First-principles data

Calculations on the (110) surface plane of Ir-Rh compound Ir3Rh2 (I4/mmm, tetragonal) (7.6 Å thick layer) with DFT-HSE06 yield a WF of 5.58 eV. Calculations on the (100) surface plane of Mg-La-Ga-Al compound MgLaGa2Al (I-4m2, tetragonal) (10.8 Å thick layer) with r²SCAN+SOC yield a WF of 3.91 eV. Calculations on a (010)-oriented film of Ti-Co-Al compound TiCoAl4 (thickness ≈ 10 Å, indices referred to the ordered cell, Si substituted for the outermost Al) with DFT-PBEsol yield a WF of 4.49 eV. With DFT (LDA), we obtain for the (100) surface plane of strontium silver aluminum silicide SrAgAl2Si (Imm2, orthorhombic) (6.3 Å thick layer) a WF of 3.99 eV. With optB86b-vdW, we obtain for the (0001) surface of Fe6ZrGe4 (R-3m) (19.7 Å film) (remark: not the ground state) a WF of 5.10 eV. With DFT-r2SCAN, we obtain for the (0001) surface plane of Pt-Zn-Al compound Pt6Zn8Al (R-3, rhombohedral) (10.3 Å thick layer) a WF of 4.29 eV. Calculations on the (001) surface of TiMnSb (P4/nmm) (6.0 Å film) with DFT-r2SCAN yield a WF of 3.59 eV. Calculations on the (110) surface plane of Ta-Ir-Zn compound TaIrZn2 (F-43m, cubic) (8.7 Å thick layer) with rVV10 yield a WF of 4.80 eV. Calculations on the (110) surface plane of V-Pt-Au compound V4Pt5Au (P4/mmm, tetragonal) (5.7 Å thick layer) with DFT-HSE06 yield a WF of 4.84 eV. Calculations on the (11-20) surface plane of Sr-Pd-In compound SrPd2In (R-3m, rhombohedral) (11.5 Å thick layer) with DFT-PBEsol yield a WF of 3.74 eV. Calculations on a (010)-oriented film of Ti-V-Mo compound TiV6Mo5 (thickness ≈ 13 Å, indexed as {110} in the underlying cubic cell, Ta substituted for the outermost V) with DFT-PBEsol yield a WF of 4.88 eV. Calculations on the (010) surface plane of Mg-Pd-Ag compound MgPd6Ag5 (Cmmm, orthorhombic) (18.0 Å thick layer) with DFT-HSE06 (remark: doubtful) yield a WF of 4.71 eV.